## tetragonal KNaPbP2 (space group P-4m2)
PET-MAD-S 1.6 (machine-learned potential) results
volume: 32.2 Å³ per atom

## triclinic Cd3Zn2S3TeSe (space group P1)
PET-OMAD-S (machine-learned potential) results
volume: 24.6 Å³ per atom